Compound & System & Theory & Remark & Binding energy (positive if bound) relative to interstitial H 4.3 Å into the amorphous Si4O5N2 (Fermi level at mid-gap of Si) [eV] & Binding energy (positive if bound) relative to interstitial H 4.3 Å into the amorphous Si4O5N2 (Fermi level at the CBM of Si) [eV] \\
\hline
oxygen vacancy with added hydrogen near the interface between Si$_4$O$_5$N$_2$ and (001) silicon & depth in a-Si$_4$O$_5$N$_2$ = 4.7 Å, relative to interface 1 & r2SCAN meta-GGA & one site in one model; not checked against measurements & 2.07 & 1.69 \\